Calculated properties

According to r²SCAN, Ir4Ni [C2/m] has a density of states within about 0.4 eV of the Fermi level of 0.992 states/eV per atom, a spin polarisation near the Fermi level of -12.72 % and a largest spin moment on one atom of 0.627 μB.

At the r²SCAN level, a neutral Zr vacancy in ScZr2InN [P4/mmm] (30-atom cell) shows a density of states within about 0.4 eV of the Fermi level of 0.539 states/eV per atom.

According to OFR2, a lanthanum substitutional on yttrium (La_Y) in Y₃Sc₂Sb₃ [P6₃/mcm] (8.33% La-doped) has a density of states within about 0.4 eV of the Fermi level of 0.828 states/eV per atom.

At the r2SCAN+SOC level, a titanium substitutional on niobium (Ti_Nb) (14-fold site) in Ta₂Nb₂W₇Mo [P3m1] (site fraction 1/6) (remark: doubtful) shows a density of states within about 0.4 eV of the Fermi level of 0.506 states/eV per atom.

At the rVV10 level, a neutral zirconium-on-niobium antisite defect (Zr_Nb) in ZrNbTe₄ [C2/m] (36 atoms per supercell) shows a density of states within about 0.4 eV of the Fermi level of 0.569 states/eV per atom.

According to GGA-PBEsol, a neutral magnesium vacancy (V_Mg) (site 2 of 3) in Mg₅Zn [P4/mmm] (54 atoms per supercell) has a density of states within about 0.4 eV of the Fermi level of 0.417 states/eV per atom.

According to r2SCAN+D3(BJ), Nb₄SeS₁₁ [Pm] has a density of states within about 0.4 eV of the Fermi level of 0.224 states/eV per atom.

According to r²SCAN, Bi substituting for Sb (8-fold site) in Nb2AlSb3 [P-4m2] (1 in 24) has a density of states within about 0.4 eV of the Fermi level of 0.255 states/eV per atom.

According to r²SCAN, Ti₂V₂Si₂C [Cm] has a density of states within about 0.4 eV of the Fermi level of 0.606 states/eV per atom.

According to OFR2, TaTe₂ [P-6m2] has a density of states within about 0.4 eV of the Fermi level of 0.721 states/eV per atom.

According to LDA, SnGe₃PbC₅ [R3m] has a density of states within about 0.4 eV of the Fermi level of 0.225 states/eV per atom.

According to HSE, a nickel substitutional on silver (Ni_Ag) in PtAgCu₂ [P4/mmm] (site fraction 1/8) has a density of states within about 0.4 eV of the Fermi level of 0.270 states/eV per atom.

According to GGA-PBEsol, a manganese substitutional on titanium (Mn_Ti) (site 2 of 2) in HfTi₄NbN₆ [P4/mmm] (site fraction 1/16) has a density of states within about 0.4 eV of the Fermi level of 0.426 states/eV per atom, a spin polarisation near the Fermi level of 2.90 %, a net spin moment of the cell of 3.711 μB and a largest spin moment on one atom of 3.354 μB.

According to BLYP, a neutral La vacancy in LaPdGeP [P4/nmm] (32-atom cell) has a density of states within about 0.4 eV of the Fermi level of 0.519 states/eV per atom.

At the GGA-PBEsol level, Zr₂Zn₃In₃ [Pmmm] shows a density of states within about 0.4 eV of the Fermi level of 0.285 states/eV per atom.

According to GGA-PBEsol, Hf substituting for Sc in ScIrAu2 [P4/mmm] (1 in 8) has a density of states within about 0.4 eV of the Fermi level of 0.209 states/eV per atom.

At the AM05 level, Cu2AlS3 [Cm] shows a density of states within about 0.4 eV of the Fermi level of 0.535 states/eV per atom.

According to HSE, neutral interstitial silver (Agᵢ) in Ag₇Al [P-1] (24 atoms per supercell) has a density of states within about 0.4 eV of the Fermi level of 0.223 states/eV per atom.

At the r²SCAN level, a niobium substitutional on zirconium (Nb_Zr) (6-fold site) in Zr₃AlN₂ [P6₃/mmc] (site fraction 1/24) shows a density of states within about 0.4 eV of the Fermi level of 0.403 states/eV per atom.

According to r2SCAN+SOC, a tellurium substitutional on indium (Te_In) in rock-salt InP [Fm-3m] (site fraction 1/27) (remark: doubtful) has a density of states within about 0.4 eV of the Fermi level of 0.362 states/eV per atom.

At the GGA-PBEsol level, AuInSn [C2/m] shows a density of states within about 0.4 eV of the Fermi level of 0.432 states/eV per atom, a shear modulus (Hill average) of 12.12 GPa, a Young's modulus (Hill average) of 34.16 GPa, a Poisson's ratio (Hill average) of 0.409, a longitudinal speed of sound in a polycrystal of 2.828 km/s and a transverse speed of sound in a polycrystal of 1.108 km/s.

At the MN15-L level, a tungsten substitutional on scandium (W_Sc) (3-fold site) in Sc₄GaN₃ [P6₃/mmc] (12.5% W-doped) shows a density of states within about 0.4 eV of the Fermi level of 0.268 states/eV per atom.

According to TM, HfZrTi₄N₆ [P3m1] has a density of states within about 0.4 eV of the Fermi level of 0.399 states/eV per atom.

At the HSE level, WMoC₂ [Imm2] shows a density of states within about 0.4 eV of the Fermi level of 0.136 states/eV per atom.